| compound | symmetry | theory | volume [Å³/atom] |
|---|---|---|---|
| BeZnSnSiP4 | I-4, #82 | PET-MAD-S 1.6 (machine-learned potential) | 19.5 |